Simulation summary

When an Al-on-Zn substitution (5-fold site) in Sr2ScPt4Zn3 (space group C222) (1 in 9) is calculated with r2SCAN, the density of states N(E) averaged over approximately E_F ± 0.4 eV is 0.409 states/eV per atom. When LaLu3Te2SeS (space group Pm) is calculated with LDA, the density of states N(E) averaged over approximately E_F ± 0.4 eV is 0.423 states/eV per atom. We ran r2SCAN on TaWCo3 (space group Cc) and found that its density of states N(E) averaged over approximately E_F ± 0.4 eV is 0.785 states/eV per atom and its energy of mixing ΔE_mix (reference states: Ta2Co3 and W2Co3, both in space group Fdd2) is -7.165 meV per atom. We ran rVV10 on neutral antisite Te on the S sublattice (site 3 of 3) in Pd4Te5S3 (space group P3m1) (36-atom cell) and found that its density of states N(E) averaged over approximately E_F ± 0.4 eV is 0.500 states/eV per atom. We ran HSE06 on an In-on-Ga substitution in Hf2GaC (space group P6_3/mmc) (1 in 8) and found that its density of states N(E) averaged over approximately E_F ± 0.4 eV is 0.238 states/eV per atom. When neutral N in an interstitial position in CaNi3Si2 (space group P6/mmm) (36-atom cell) is calculated with HSE06, the density of states N(E) averaged over approximately E_F ± 0.4 eV is 0.382 states/eV per atom. We ran r2SCAN+SOC on Cd substituting for Mg in BaCaMgAu2 (space group I-4m2) (1 in 5) and found that its density of states N(E) averaged over approximately E_F ± 0.4 eV is 0.576 states/eV per atom. We ran LDA on a Co-on-Cu substitution in Cu2ZnSnSe2Te2 (space group Fmm2) (1 in 8) (remark: doubtful: the run may have ended in a false, metastable or unconverged electronic or spin state) and found that its density of states N(E) averaged over approximately E_F ± 0.4 eV is 0.359 states/eV per atom, its total spin magnetic moment of the cell is 0.000 μ_B and its max. atomic spin moment m_s is 0.000 μ_B. We ran HSE06 on Y4PtSe2S (space group P2/m) and found that its density of states N(E) averaged over approximately E_F ± 0.4 eV is 0.455 states/eV per atom. When a neutral vacancy on the Ti sublattice (site 1 of 2) in Ti4AlSiC2 (space group P-6m2) (32-atom cell) is calculated with HSE06, the density of states N(E) averaged over approximately E_F ± 0.4 eV is 0.305 states/eV per atom. When an In-on-Si substitution in LaZnSi (space group P6_3/mmc) (1 in 12) is calculated with r2SCAN, the density of states N(E) averaged over approximately E_F ± 0.4 eV is 0.588 states/eV per atom. We ran EV93 on La6Te3SeS2 (space group C2/m) and found that its density of states N(E) averaged over approximately E_F ± 0.4 eV is 0.574 states/eV per atom. We ran AM05 on orthorhombic PtSi and found that its density of states N(E) averaged over approximately E_F ± 0.4 eV is 0.255 states/eV per atom. When neutral antisite Ti on the Pd sublattice in TiPdCuIn (space group F-43m) (32-atom cell) is calculated with r2SCAN+SOC, the density of states N(E) averaged over approximately E_F ± 0.4 eV is 0.659 states/eV per atom. When a P-on-C substitution in LaCo3CuC (space group P6/mmm) (1 in 6) is calculated with HSEsol, the density of states N(E) averaged over approximately E_F ± 0.4 eV is 0.343 states/eV per atom. We ran PBEsol on Al substituting for Si in Ba3Ge2Si2 (space group Immm) (1 in 10) and found that its density of states N(E) averaged over approximately E_F ± 0.4 eV is 0.544 states/eV per atom. When Ga substituting for Pd in TaPd2 (space group Immm) (1 in 18) is calculated with PBEsol, the density of states N(E) averaged over approximately E_F ± 0.4 eV is 0.544 states/eV per atom. When BaIrIn2 (space group R3m) is calculated with N12, the density of states N(E) averaged over approximately E_F ± 0.4 eV is 0.584 states/eV per atom. We ran r2SCAN on O substituting for N (site 1 of 4) in Zr3Ti5N8 (space group R-3m) (4.17% O) and found that its density of states N(E) averaged over approximately E_F ± 0.4 eV is 0.386 states/eV per atom. When an Ag-on-Mg substitution (4-fold site) in beta′-Mg9Si5 (1 in 18) is calculated with PBEsol, the density of states N(E) averaged over approximately E_F ± 0.4 eV is 0.216 states/eV per atom. When a Pd-on-Ag substitution (site 1 of 2) in Ba2Ag (space group P31m) (1 in 9) is calculated with HSE06, the density of states N(E) averaged over approximately E_F ± 0.4 eV is 0.931 states/eV per atom. We ran HSE06 on a neutral Pd vacancy (11-fold site) in Pd5SnSe (space group P4/mmm) (28-atom cell) and found that its density of states N(E) averaged over approximately E_F ± 0.4 eV is 0.416 states/eV per atom. We ran r2SCAN+SOC on a neutral In-on-Ag antisite (6-fold site) in Sr3Ag8In3 (space group C2/m) (28-atom cell) and found that its density of states N(E) averaged over approximately E_F ± 0.4 eV is 0.420 states/eV per atom. We ran HSE06 on an Al-on-Mg substitution in MgYRh (space group Pnma) (1 in 8) and found that its density of states N(E) averaged over approximately E_F ± 0.4 eV is 0.437 states/eV per atom.